## Be₃MgSeTe₃ (space group R3m), -2.4% uniaxial strain along [0001]
HSE06 results
mean atomic volume: 23.2 Å³/atom